[optB88-vdW//rev-vdW-DF2] CH3C(CH3)NH adsorbed on Si-terminated Mo3Si(110) (remark: the same calculation in rev-vdW-DF2 missed its lab check): binding energy to the surface (negative if bound) = -1.38 eV, formation energy w.r.t. CH₄(g) + NH₃(g) + H₂(g) = 1.70 eV
[ωB97M-V//r2SCAN+rVV10] MeSH adsorbed on amorphous SiO2 with 4.1 Si-CH3 per nm², molecular adsorbate, areal density 0.69 nm⁻² (remark: not checked against measurements; one small patch, and a learned potential made the glass): ΔE_ads (negative means binding) = -0.52 eV
[rev-vdW-DF2] W(110) with adsorbed HF (remark: this method missed its lab check): binding energy to the surface (negative if bound) = -0.31 eV
[rev-vdW-DF2] O₂(ads) on O-precovered Ru(0001) with an O areal density of 11.8 × 10^14 cm⁻², surface cell area 1.02 nm² (remark: this method missed its lab check on clean surfaces): binding energy to the surface (negative if bound) = -1.07 eV
[rev-vdW-DF2] H2 adsorbed on Ir(111) precovered with 5.8 O per nm², 1.03 nm² cell (remark: this method missed its lab check on clean surfaces; a stray imaginary mode, so a lower structure may lie near; an adsorbed state may be short-lived; only a state on top of the layer, and a chemisorbed one may have been missed): binding energy to the surface (negative if bound) = 0.04 eV
[RPBE] atomic fluorine adsorbed on the clean (0001) facet of Ti, surface coverage 0.84 /nm² (remark: the same calculation in r2SCAN+rVV10 missed its lab check; the slab's magnetism is unchecked): ΔE_ads (negative means binding) = -6.13 eV, adsorption energy with respect to 1/2 F₂(g) = -5.15 eV
[RPBE//rev-vdW-DF2] CO adsorbed on AlCl-precovered Rh(111) with 9.9 AlCl per nm², surface cell area 1.01 nm² (remark: the same calculation in rev-vdW-DF2 missed its lab check on clean surfaces; the layer rearranges into a higher form than its reference, and a lower one may exist; an adsorbed state may be short-lived): binding energy to the surface (negative if bound) = 0.47 eV, coverage-induced change in adsorption energy from the clean surface (positive if weaker) = 2.06 eV
[r2SCAN+rVV10] SiH(NMe2)3 adsorbed on bare Cu2O(111), molecular adsorbate, areal density 0.81 nm⁻² (remark: not checked against measurements; at best metastable, as a reacted form is lower in r2SCAN+rVV10): ΔE_ads (negative means binding) = -1.72 eV
[RPBE//rev-vdW-DF2] adsorbed C₆H₆ on the Si-terminated (111) surface of C54-phase TiSi₂ at a preadsorbed Si coverage of 18.4 atoms nm⁻², surface cell area 1.36 nm² (remark: the same calculation in rev-vdW-DF2 missed its lab check on clean surfaces; the surface itself rearranges; the layer rearranges into a lower form than its reference; an adsorbed state may be short-lived; the layer is metastable): binding energy to the surface (negative if bound) = 0.42 eV
[r2SCAN+rVV10] Mo(NMe2)4 adsorbed on bare Mo(110), coverage 0.89 per nm², intact (remark: this method missed its lab check; partly dissociated, with a bond stretched by over 18%): ΔE_ads (negative means binding) = -4.31 eV
[vdW-DF2] WCl5 adsorbed on bare Cu(111), coverage 1.14 per nm², intact (remark: the same calculation in r2SCAN+rVV10 missed its lab check): ΔE_ads (negative means binding) = -0.94 eV
[HSE06-D3//r2SCAN+rVV10] adsorbed TiF₄ on a bare α-Al₂O₃ (0001) surface, molecular adsorbate, areal density 0.73 nm⁻² (remark: not checked against measurements; partly dissociated, with a bond stretched by over 18%): ΔE_ads (negative means binding) = -4.37 eV
[RPA+rSE@PBEsol//r2SCAN+rVV10] Si₀.₅Ge₀.₅(100)-(2×1) with H-capped dimers (one H per dimer atom) and adsorbed HBr, molecular adsorbate, areal density 0.82 nm⁻² (remark: not checked against measurements; one random arrangement of the alloy): ΔE_ads (negative means binding) = -0.21 eV
[optB88-vdW//rev-vdW-DF2] Al bearing 3 N(CH₃)₂ ligands, adsorbed on the mixed Al–Rh-terminated (110) facet of RhAl (remark: the same calculation in rev-vdW-DF2 missed its lab check): binding energy to the surface (negative if bound) = -2.85 eV, energy of formation from Al(s), CH₄(g), NH₃(g) and H₂(g) = 1.78 eV
[RPBE-D3//r2SCAN+rVV10] COS adsorption complex on OH-covered amorphous HfO₂, with 6.7 OH groups/nm², molecular adsorbate, areal density 0.84 nm⁻² (remark: not checked against measurements; one small patch, and a learned potential made the glass): ΔE_ads (negative means binding) = -0.45 eV
[HSE06-D3//r2SCAN+rVV10] AlHMe2 adsorbed on β-Si3N4(0001) with 6.0 NH2 and 6.0 NH per nm², coverage 0.67 per nm², intact (remark: not checked against measurements; counts from the monomer, though the vapour can be largely dimers): ΔE_ads (negative means binding) = -1.72 eV